Simulation summary

Crystal & Symmetry & Theory & Result \\
\hline
Ca5Pt2Ga & I4/mcm & r²SCAN & average QTAIM charge of Ca 1.29 e; average QTAIM charge of Pt -1.95 e; average QTAIM charge of Ga -2.56 e \\
orthorhombic Sn4Cu2SrBa & Amm2, #38 & r²SCAN & average QTAIM charge of Ba 1.23 e; average QTAIM charge of Sr 1.40 e; average QTAIM charge of Cu -0.40 e; average QTAIM charge of Sn -0.46 e \\
triclinic C4H10Al3FNO13P3 & P-1, #2 & r2SCAN+rVV10 & average QTAIM charge of N -1.11 e; average QTAIM charge of H 0.16 e; average QTAIM charge of Al 2.61 e; average QTAIM charge of C 0.39 e; average QTAIM charge of P 3.93 e; average QTAIM charge of O -1.59 e \\
tetragonal ZnCuMg & P-4m2, #115 & r²SCAN & average QTAIM charge of Mg 1.55 e; average QTAIM charge of Cu -0.84 e; average QTAIM charge of Zn -0.71 e \\
hexagonal CsGe3TaO9 & P-6c2, #188 & r²SCAN & average QTAIM charge of Cs 0.91 e; average QTAIM charge of Ge 2.53 e; average QTAIM charge of Ta 3.13 e; average QTAIM charge of O -1.29 e \\
Na2CaHfS4 & P2/m & r²SCAN & average QTAIM charge of Na 0.87 e; average QTAIM charge of Ca 1.49 e; average QTAIM charge of Hf 2.29 e; average QTAIM charge of S -1.38 e \\
hexagonal Zn2Au6Ca & P6/mmm, #191 & r²SCAN & average QTAIM charge of Ca 1.48 e; average QTAIM charge of Au -0.45 e; average QTAIM charge of Zn 0.63 e \\
Sr2Au3In4Sn & P-4m2 & r²SCAN & average QTAIM charge of Sr 1.44 e; average QTAIM charge of Au -1.18 e; average QTAIM charge of In 0.21 e; average QTAIM charge of Sn -0.20 e \\
rhombohedral CoZnPb2O6 & R3, #146 & r2SCAN+U & average QTAIM charge of Pb 2.10 e; average QTAIM charge of Zn 1.36 e; average QTAIM charge of Co 1.41 e; average QTAIM charge of O -1.16 e \\
orthorhombic LiK2RbI4 & Cmcm, #63 & r2SCAN+rVV10 & average QTAIM charge of Rb 0.85 e; average QTAIM charge of K 0.82 e; average QTAIM charge of Li 0.89 e; average QTAIM charge of I -0.85 e \\
Ge3Te2Se & P-3m1 & r2SCAN+rVV10 & average QTAIM charge of Ge 0.51 e; average QTAIM charge of Te -0.43 e; average QTAIM charge of Se -0.69 e \\
monoclinic Na8I3Br4 & C2/m, #12 & r2SCAN+rVV10 & average QTAIM charge of Na 0.86 e; average QTAIM charge of I -0.90 e; average QTAIM charge of Br -0.91 e \\
CoNi2 & P21/m & r²SCAN & average QTAIM charge of Co 0.13 e; average QTAIM charge of Ni -0.07 e \\
tetragonal Fe3Al (triiron aluminide) & I4/mmm, #139 & r²SCAN & average QTAIM charge of Fe -0.47 e; average QTAIM charge of Al 1.40 e \\
tetragonal Au (gold) & I4/mmm, #139 & r²SCAN & average QTAIM charge of Au 0.00 e \\
Rb4NaPu3O12 & C2/m & r2SCAN+U & average QTAIM charge of Rb 0.86 e; average QTAIM charge of Na 0.90 e; average QTAIM charge of Pu 2.71 e; average QTAIM charge of O -1.04 e \\